Computed values

At the r2SCAN on HSE06 geometries level, the Cl_O–Hf_Zr pair in baddeleyite (zirconia) (charge 0, spin 1/2, on the O site with 3 Zr at a mean 2.09 Å, about C1 symmetry, nucleus: Zr with 7 O at 2.06 to 2.29 Å, 3.12 Å from the atom with the most spin) (remark: hardly checked against measurements for such a metal; the orbital term is left out, and may be large; the isotropic part lacks core polarization; in a test radical the isotropic part was over 25% off the all-electron value) shows a b(⁹¹Zr) (axial hf coupling, A∥ = a + 2b) of -6.34 MHz.